Simulation summary

compound; space group; method; bulk modulus K [GPa]; measured
HgPtS₂; P2₁/c; r²SCAN; 56; -
Na2Tb3Mg2B4; P-3m1; r2SCAN+rVV10; 47; -
In₁₂Ga₄BiP₁₅; P-4m2; r²SCAN; 69; -
Ba₂RhTaO₆; Fm-3m; r²SCAN; 178; -
K₂TeO₃ (potassium tellurite); P-3; r2SCAN+rVV10; 31; -
Sc2CSe; P63/mmc; r²SCAN; 123; -
B-vanadium pentoxide; C2/c; r2SCAN+U; 135; V2O5 (Pmmn): bulk modulus = 50 GPa
FeGa3O6; P21/m; r2SCAN+U; 177; -
GaAl₃O₆; P2₁/m; r²SCAN; 199; -
TiVMnFe; F-43m; r²SCAN; 88; -
Mg2WMoN4; P-6m2; r²SCAN; 272; -
Ni₃SnGe; P-6m2; r²SCAN; 162; -
LaIr₂InN; Cmcm; r²SCAN; 140; -
Na₇EuBe₈GeO₄(AsO₄)₇; C2; r²SCAN; 67; -
Sc₂NiAl₈; P4/mmm; r²SCAN; 101; -
NiGa3; P-3m1; r²SCAN; 93; -
SbO(AsO₄); P2₁/c; r2SCAN+rVV10; 77; -
CuHgBe2AlTe5; C222; r²SCAN; 54; -
Mn7SbO8(AsO4); Imma; r2SCAN+U; 135; -
Co₇Ge; C2/m; r²SCAN; 195; -
Pb₂AcBr₂F₅; C2/m; r²SCAN; 37; -
MgHf₂TiN₄; P3₁21; r²SCAN; 250; -
WCo₆Al; Fm-3m; r²SCAN; 199; -
Co₂NbIn; Fm-3m; r²SCAN; 182; -